Calculated properties

When the (10-10) surface of MnHfF6 (space group R-3) (8.3 Å film) is calculated with PBEsol+U (remark: doubtful: it includes the strain energy of another functional's geometry), the surface formation energy is 0.74 J/m2.
When orthorhombic lutetium zirconium titanium oxide (Lu2ZrTiO7) (space group Imma, orthorhombic) is calculated with revTPSS, the enthalpy of formation is -3.39 eV per atom.
We ran BEEF-vdW on the neutral N vacancy (site 1 of 2) in tetragonal Zr5C2N3 (space group I4/mmm, tetragonal) (supercell size: 50 atoms) and found that its DOS within ~0.4 eV of EF is 0.275 states/eV per atom.
We ran r2SCAN+SOC on a neutral Ag vacancy in Au2Ag (space group I41/amd) (24-atom cell, Au-rich) (remark: doubtful: it includes the strain energy of another functional's geometry) and found that its E_f is 0.56 eV.